Computed values

crystal & symmetry & case & method & remark & result & expt. \\
\hline
ScInGa₂Al₄O₁₂ & P1 & - & PBEsol & - & me* 0.34 m_0 & - \\
MgZn5O6 & P3m1 & Cl substituting for O (site 1 of 6), 1 in 24 & PBE & - & a-axis lattice constant 3.307 Å; c-axis length 16.16 Å; ⟨d⟩ from the doped site to its 4 NNs 2.379 Å; relative change in volume per atom 3.201 % & - \\
rock-salt lanthanum monotelluride & Fm-3m & (001) surface, d_slab = 13.0 Å & PBE & - & work function 2.94 eV & - \\
zirconia & P4₂/nmc & (100) surface, d_slab = 3.6 Å & r²SCAN+rVV10 & - & E_vac − E_CBM 2.41 eV & ZrO2 (phase not stated): electron affinity = 2.4 eV \\
TiTaAl2 & C2/m & - & optB88-vdW & - & DOS near EF (about ±0.4 eV) 0.588 states/eV per atom & - \\
Si7Ge & Cm & As substituting for Ge, 1 in 4 & PBEsol & - & a-axis lattice constant 14.31 Å; unit-cell parameter b 3.858 Å; c-axis length 6.688 Å; ⟨d⟩ from the doped site to its 4 NNs 2.427 Å; relative change in volume per atom -0.162 % & - \\
B₂Te₅ & I4/m & - & PBEsol & doubtful: it includes the strain energy of another functional's geometry & formation energy 0.22 eV atom⁻¹ & - \\
ordered Ga₀.₅Al₀.₅Sb & R3m & (11-20) surface, d_slab = 4.3 Å & PBE+D3 & - & ionization potential 4.96 eV & - \\